First-principles data

[HSE06-D3(BJ)//r2SCAN+rVV10] otherwise Br-passivated Si(001)-2×1 surface, reaction PH3(g) → PH2* + H* (dissociative adsorption) at the two atoms of one dimer (bare Si and bare Si), A = 2.36 nm² per surface cell (remark: not checked against measurements): adsorption energy before reaction (negative if bound) = -1.64 eV, reaction energy (from the separated reactants to the product) = -2.57 eV
[LAK on r2SCAN geometries] amorphous In-Ga-Zn oxide (In:Ga:Zn = 1:1:2), O atom (bonded to 1 Ga and 3 Zn at 1.90 to 2.03 Å), defect-free, quenched sample 3 (remark: such values missed their lab check; a learned potential made the glass): quadrupole coupling C_Q of ¹⁷O = -1.05 MHz
[r2SCAN ΔSCF on r2SCAN+rVV10 geometries] amorphous InGaZnO4 with 6.9 OH per nm², surface Ga atom (bonded to 3 O, and to O of the adsorbate; 1.1 Å below the adsorbate-free surface's top heavy atom) beside the adsorbed product of the step O-AlMe(OiPr)* + H2O → O-Al(OH)(OiPr)* + CH4 (earlier: AlMe2(OiPr) monomer binds at O-H and loses Me as CH4), coverage 0.86 per nm² (remark: its lab check passed, but had no case like this; one small patch, and a learned potential made the glass; the surface is metastable, as it has a lower form; its calibration, in a metal, may not carry over; the product may have lower forms): core-level Ga 2p3/2 binding energy (from the vacuum level of the adsorbate-free surface, calibrated to one measured line) = 1122.55 eV
[HSE] an O vacancy in a stack of monoclinic HfO2(001) between TaN(001) electrodes, 2.0 Å from the electrode's outer plane at interface 1, at a site bonded to 2 Hf + 1 Ta, 7.5×10¹³ per cm² (remark: one site in one model; the defect moves or rebonds away from this site; unstable Bader basins): number of Bader electrons that the electrode gains from the defect = 1.27
[r2SCAN+rVV10] single Cu adatom on Sb-substituted W(110) (Sb in 1/4 of the top layer) (remark: the added element's arrangement is assumed): distance to the nearest W atom (at its lowest site) = 2.56 Å, height above the clean surface's outermost atom (at its lowest site) = 0.83 Å, Bader charge (at its lowest site) = -0.23 e, magnitude of its Hirshfeld spin moment (at its lowest site) = 0.00 μB
[ωB97X-D3(BJ)] saddle point of the gas-phase NH3 + SiH(OSiH3)3 → H2 + Si(NH2)(OSiH3)3 reaction, singlet path; second reactant: a molecular model of a hydride; surface modeled: silica: Si-N distance (forming bond) = 1.85 Å, Si-N Mayer bond order (forming bond) = 0.82
[PBE0-D3(BJ) on r2SCAN+rVV10 geometries] borophosphosilicate glass (BPSG) with 3 B and 2 P atoms per 14 Si atoms (Si28B6P4O75 cell), reaction Si-O + HF → Si-F + H-O of one molecule with one Si-O bond, scission of a representative 1.61 Å bond, with 4 O around the attacked silicon and 2 Si subtending 150° at the leaving oxygen (remark: barely checked against measurements; the glass is a bond-switching model; probably about 0.2 eV too low, to judge by coupled cluster on molecules): transition-state energy (relative to the free gas and the empty glass) = 1.14 eV, activation barrier (from the molecule's lowest state beside the bond) = 1.51 eV
[optB88-vdW//rev-vdW-DF2] the reaction CHCO* → CHC* + O* on Ru(0001) precovered with 11.8 O per nm², 1.02 nm² cell (remark: not checked against measurements; an adsorbed state may be short-lived): reaction energy (each species adsorbed separately) = 0.86 eV